double perovskite Ba2CdTeO6 by r²SCAN => crystal density 6.91 g/cm³, E_compound − E_competing phases -67 meV per atom, E_coh 4.62 eV per atom
Cs2KScF6 in Fm-3m by r²SCAN => crystal density 3.99 g/cm³, E_compound − E_competing phases -42 meV per atom, E_coh 4.75 eV per atom
Si4O7S in R3m by r2SCAN+rVV10 => crystal density 1.56 g/cm³, E_compound − E_competing phases 68 meV per atom, E_coh 6.22 eV per atom
Sb4O5 in I-4m2 by r²SCAN => crystal density 4.94 g/cm³, E_compound − E_competing phases 35 meV per atom, E_coh 3.98 eV per atom
Sr4NiAu in Pmc21 by GGA-PBEsol => crystal density 4.74 g/cm³, Fermi-level density of states 0.73 per eV per atom
Hf3BN in R-3m by r²SCAN => crystal density 12.76 g/cm³, E_coh 7.13 eV per atom, Fermi-level density of states 0.637 per eV per atom
CaLu2Co2 in R-3m by r²SCAN => crystal density 6.62 g/cm³, E_coh 4.12 eV per atom, Fermi-level density of states 0.503 per eV per atom
Li3Pd2Br7 in P-1 by r2SCAN+rVV10 => crystal density 4.78 g/cm³, E_compound − E_competing phases 63 meV per atom, E_coh 3.02 eV per atom
GaO(OH) in R3m by r2SCAN+rVV10 => crystal density 4.90 g/cm³, E_compound − E_competing phases 31 meV per atom, E_coh 4.52 eV per atom [measured: GaO(OH) (phase not stated): density 5.23 g/cm³ (orthorhombic)]
Ba2Ga2Se in R-3m by r2SCAN+rVV10 => crystal density 5.23 g/cm³, E_compound − E_competing phases 29 meV per atom, E_coh 3.92 eV per atom, Fermi-level density of states 0.31 per eV per atom
CeCoSi2 in Cmcm by r²SCAN => crystal density 6.38 g/cm³, E_compound − E_competing phases -20 meV per atom, E_coh 5.24 eV per atom, Fermi-level density of states 0.80 per eV per atom
Ba2BiSbO6 in R-3 by r²SCAN => crystal density 7.41 g/cm³, E_compound − E_competing phases -42 meV per atom, E_coh 4.83 eV per atom
NaCl-type SnSb by r2SCAN+rVV10 => crystal density 7.02 g/cm³, E_compound − E_competing phases 6 meV per atom, E_coh 3.14 eV per atom, Fermi-level density of states 0.37 per eV per atom [measured: density 6.94 g/cm³ (B1)]
K2TeS2 in Cmc21 by r²SCAN => crystal density 3.04 g/cm³, E_coh 2.94 eV per atom
KBeB3N4 in Pmm2 by r²SCAN => crystal density 1.87 g/cm³, E_coh 5.95 eV per atom
NiMnN in P4/mmm by r²SCAN => crystal density 7.01 g/cm³, E_compound − E_competing phases 21 meV per atom, E_coh 4.60 eV per atom, Fermi-level density of states 0.23 per eV per atom